{"formula": "cotunnite HfO2", "sg": "Pnma", "case": "(001) in-plane biaxial strain of -2.4%", "xc": "evGW0@r2SCAN", "calculated band gap [eV]": 4.92, "lab value": "unstrained HfO2 (phase not stated): band gap 5.8 eV"}
{"formula": "ordered Ga0.25Al0.75Sb", "sg": "P3m1", "xc": "r²SCAN", "remark": "doubtful", "mean electronic relative permittivity": 11.05, "long-wavelength refractive index (mean over directions)": 3.324}
{"formula": "NaGaO2", "sg": "R-3m", "case": "+3% biaxial strain in the (0001) plane, other dimensions held", "xc": "GGA-PBEsol", "calculated smallest direct gap [eV]": 2.855}
{"formula": "AlAuNiZr", "sg": "P-3m1", "xc": "r2SCAN+rVV10", "density of states within about 0.2 eV of the Fermi level [states/eV per atom]": 0.456}
{"formula": "B2AsSb", "sg": "R3m", "case": "[1-100] axis strained uniaxially by -1.5%", "xc": "SOGGA", "energy relative to the unstrained cell [meV/atom]": 2.746, "uniaxial stress, positive in tension [GPa]": -3.731}
{"formula": "AlIn3P2Sb2", "sg": "Cmm2", "xc": "PET-OMAD-S (machine-learned potential)", "bulk modulus [GPa]": 54}
{"formula": "SnHg4Ge3S4", "sg": "P3m1", "case": "with the lattice vectors of Hg4SnPb3S4", "xc": "HSE06", "calculated band gap [eV]": 1.22}
{"formula": "Sr2Rb2AsSb", "sg": "P4mm", "xc": "r²SCAN", "remark": "without LO-TO splitting", "highest zone-center phonon frequency [cm-1]": 148}